First-principles data

## layered hexagonal phase of GaN with an indium cation fraction of 16.7%, constrained to stay flat, epitaxial constraint: wurtzite-phase (0001), biaxial strain -2%, single quasirandom configuration, Ga₄₀In₈N₄₈
r2SCAN+rVV10 results
remark: not checked against measurements
energy relative to the wurtzite film: 646.5 meV per formula unit

## ZrSi2 in Cmcm, free-standing 0.42 nm diameter [001] nanowire, 3 atoms per repeat, as ZrSi2
RPBE on rescaled r2SCAN geometries results
remark: another spin state competes
density of states at the Fermi level: 0.823 states/(eV atom)

## amorphous indium silicon oxide (In:Si = 5:1 in atomic ratio) with interstitial hydrogen
r2SCAN results
remark: a learned potential made the glass; not checked against measurements; the RPA puts such levels lower in energy; some of its traps are shallow in r2SCAN, and may ionise in a larger cell
standard deviation over samples of the transition level (+1/-1, between each charge's most stable site): 0.09 eV

## tetragonal rutile SnO₂, Ir_Sn defect, charge +1, S = 1, approximately D2h symmetry
r2SCAN on HSE06 geometries results
net spin on all the Ir atoms: 1.13 electrons
net spin on all the O atoms: 0.87 electrons
net spin on all the Sn atoms: 0.00 electrons

## zinc-blende SiGe in F4̄3m, Vac_Ge–Ga_Si complex, ordered alloy, total magnetic moment 1 μB for q = 0 and 2 μB for q = -1
DD-r2SCAN results
remark: the same atoms are lower as another defect; the spin is unsure
transition level above valence band (0/-1): 0.40 eV
transition level below conduction band (0/-1): 0.70 eV

## oxygen vacancy near the Al₂SiO₅/GaN(0001) interface, 5.0 Å into the amorphous Al2SiO5 from interface 1, the Ga face, (0001), of GaN against Al2SiO5, at a site bonded to 2 Al + 1 Si, Fermi level at the VBM of GaN, against O2 molecules
HISS results
remark: one site in one model; not checked against measurements
formation energy (charge +1): 3.72 eV
formation energy (charge 0): 6.17 eV

## β-Si₃N₄ in P6₃/m, Pᵢ defect, q = +2, S = 1/2, no electron-phonon scattering, defect density 1e20 cm⁻³, orientational average
PBEsol (partly with r2SCAN force constants) + T-matrix and Boltzmann transport results
remark: the same calculation in r2SCAN missed its lab check on dopants that give free carriers; the defect's scattering is probably a little low; leaves out scattering by the defect's spin or reorientation; this method makes the pure crystal's conductivity far too high
added thermal resistivity at 300 K: 5.6 m K/kW

## amorphous In-Ga-Zn oxide (In:Ga:Zn = 10:1:1), O atom (bonded to 3 In and 1 Zn; 3.76 Å from the defect) at interstitial H (charge -1; as H on metal; nearest metals Zn at 1.9 Å, Ga at 2.0 Å, In at 2.1 Å, In at 3.1 Å and In at 3.1 Å)
r2SCAN results
remark: not checked against measurements; a learned potential made the glass; usually not the lowest form at this charge; without the cell's charged background, about 0.2 eV higher per unit of positive charge; with the core hole its sign may differ
initial-state O 1s binding-energy shift (relative to its element's mean in the defect-free film): 0.04 eV
initial-state O 1s binding-energy shift (relative to the same atom without the defect): 0.01 eV

## Q³ α-cristobalite SiO₂(101) surface (4.9 SiOH nm⁻²), band of the C-N stretch of N bonded to C and Mo (mixed with the Mo-N stretch of N bonded to C and Mo; the higher in wavenumber of 2 such; one mode per cell) at the reacting site after the step O-H* + Mo(NtBu)2(NMe2)2 → O-Mo(NtBu)2(NMe2)* + HNMe2, 1.6 nm² per periodic cell
rev-vdW-DF2 results
remark: the product may have lower forms
mean length of the stretching bonds: 1.448 Å

## wurtzite AlN in P63mc, Co on Al's site, net spin 5 μB at charge +1 and 4 μB at charge 0
DD-r2SCAN results
remark: such values missed their lab check
emission width at 0 K (electron capture at charge +1): 0.55 eV

## reaction Rh(cod)(Cp)* + H* → Rh(cod)* + CpH* on Rh(100), cod: 1,5-cyclooctadiene
rev-vdW-DF2 results
remark: this method missed its lab check; the path may rise further; only an estimate, as no saddle converged
activation barrier from the separately adsorbed reactants: 0.17 eV

## amorphous Ga-Zn mixed oxide with a molar Ga-to-Zn ratio of 1:5, O atom (bonded to 3 Zn; to 4 Zn without the defect; 3.50 Å from the defect) at an O vacancy (charge +2; the missing O was bonded to 1 Ga and 3 Zn; nearest metals Zn at 2.0 Å, Zn at 2.4 Å, Zn at 2.6 Å, Ga at 2.6 Å and Zn at 3.0 Å)
HSE06 on r2SCAN geometries results
remark: such values missed their lab check; a learned potential made the glass
quadrupole coupling C_Q of ¹⁷O: 4.99 MHz

## vacancy-compensated Ca-doped Pca2₁ HfO₂, Ca on 6.25% of cation sites and vacancies on 3.12% of O sites, biaxially strained (+2%) (001) film, single Hf₃₀Ca₂O₆₂ SQS, coherent polarization reversal, O-crossing path through Pbcm (cation planes traversed)
PBEsol results
remark: the same calculation in r2SCAN+rVV10 missed its lab check; real films switch at far lower fields
intrinsic coercive field from the path's steepest slope (forward): 18.2 MV/cm
intrinsic coercive field from the path's steepest slope (backward): 18.2 MV/cm

## 4H-SiC in P63mc, Si on C's site next to vanadium (V, which isn't a vacancy) on Si's site, 4H polytype, charge +2, spin 1/2, on the hexagonal site of C and the hexagonal site of Si, about Cs symmetry, nucleus: C with 4 Si at 1.84 to 1.89 Å, 3.68 Å from the atom with the most spin, mean of 2 alike
DD-PBE0 on HSE06 geometries results
isotropic ¹³C hyperfine coupling a: 4.67 MHz
axial ¹³C hyperfine coupling b (A∥ = a + 2b): 0.82 MHz
net spin on the atom (in its Voronoi cell): 0.004 electrons

## adsorbed CH₃O on Mo(110) with preadsorbed O at 6.2 atoms/nm², slab cell with a surface area of 1.12 nm²
rev-vdW-DF2 results
shortest bond from adsorbate O to surface Mo: 2.10 Å
C-H bond length within the adsorbate: 1.10 Å
C-O bond length within the adsorbate: 1.45 Å

## additional potassium atom in the amorphous W₃₆Si₁₄N₅₀ matrix, atom relaxed after insertion at the largest voids, unweighted mean over sites
RPBE on r2SCAN geometries results
remark: not checked against measurements; a learned potential made the glass; the glass settled further at some sites
solution energy (against bulk K): 0.37 eV

## antipolar Pbca phase of Hf₀.₅Zr₀.₅O₂ with Ba substituted on 3.12% of the cation sites and 1.56% of the O sites vacant for charge compensation, film constrained in plane to the (001) net of the polar phase, biaxially strained by +1%, own lowest-energy orientation, alloy modeled by one Zr₁₆Hf₁₅BaO₆₃ SQS
PBEsol results
remark: not checked against measurements
shortest edge of the pseudocubic cell: 4.987 Å
middle edge of the pseudocubic cell: 5.088 Å
longest edge of the pseudocubic cell: 5.315 Å

## the gas-phase ligand exchange Rh(CH2CHCH2)(CO)2 + GeH4 → RhH(CO)2 + GeH3CH2CHCH2
r2SCAN-D4//ωB97X-D3(BJ) results
remark: not checked against measurements
transition-state enthalpy at 298 K (relative to the separated reactants, singlet path, step 1 of 2): 1.3 kJ/mol

## S in place of one Si atom 3.4 Å below the Si/Ti-terminated TiSi(210) surface, axes b < c < a
rev-vdW-DF2 results
height of S above the clean surface's top atoms: -3.28 Å
displacement of S from the lattice site: 0.18 Å
distance from S to the nearest Ti: 2.39 Å
distance from S to the nearest Si: 2.59 Å
Bader charge of S: -1.42 e
largest displacement of a host atom: 0.11 Å

## cleavage of the Si–N bond by HF in water for the SiF₃-NHSi(CH₃)₃ cluster model of SiCN, associative attack at 1 molar etchant, with 3 more water molecules included explicitly
LC-ωPBE-D3(BJ)/SMD//B3LYP-D4 results
remark: this method missed its lab check
Gibbs energy of the reactant complex relative to the separated reactants (25 °C): 30.2 kJ/mol
Gibbs energy of the first transition state relative to the separated reactants (Si-F forms and 2 H transfers, 25 °C): 36.4 kJ/mol
Gibbs energy of the first intermediate relative to the separated reactants (adduct, 25 °C): 7.6 kJ/mol
Gibbs energy of the second intermediate relative to the separated reactants (adduct, 25 °C): -28.1 kJ/mol
Gibbs energy of the third transition state relative to the separated reactants (Si-O forms, 25 °C): -13.4 kJ/mol
Gibbs energy of the third intermediate relative to the separated reactants (adduct, 25 °C): -53.8 kJ/mol

## the gas-phase ligand exchange MoF5 + AlH(CH3)2 → MoHF4 + Al(CH3)2F
ωB97X-D3(BJ) results
Mo-F distance (reacting bond in the first reactant): 1.81 Å
Mo-F Mayer bond order (reacting bond in the first reactant): 0.96
Hirshfeld charge on the Mo in the first reactant: 1.08 e
Al-H distance (reacting bond in the second reactant): 1.59 Å
Al-H Mayer bond order (reacting bond in the second reactant): 0.94
Hirshfeld charge on the Al in the second reactant: 0.55 e

## rutile TiO2 in P42/mnm, Pd on Ti's site, net spin 0 μB at charge 0 and 1 μB at charge -1
DD-r2SCAN results
remark: depends on the cell's size; the host also self-traps holes; such values missed their lab check
emission width at 0 K (hole capture at charge -1): 0.57 eV

## vacancy-mediated diffusion of substitutional Zn paired with a vacancy on the Ru sublattice along the Σ3 (111)[11̄0] symmetric tilt boundary of CsCl-type RuAl
RPBE results
remark: not checked against measurements
migration barrier (along [1-10]): 2.47 eV
migration barrier (along [11-2]): 2.47 eV
migration barrier in the easiest direction minus the bulk's: 0.30 eV
migration barrier in the easiest direction minus the bulk's, plus the segregation energy: -0.69 eV

## wurtzite ZnO(101̄0) fluorinated to 11.9 F/nm², surface Zn atom (bonded to 2 O and 2 F, and to Cl of the adsorbate; 2.6 Å below the adsorbate-free surface's top heavy atom) beside reacted TiCl4 (split into Cl3Ti (on F, O and Zn) and Cl (on Zn)), adsorbate coverage of 0.75 per nm²
r2SCAN on r2SCAN+rVV10 geometries results
remark: the surface is metastable, as it has a lower form; other products may be lower
Bader charge of Zn (ground state): 1.36 e
Bader charge of Zn (with the core hole, counting its charge): 1.96 e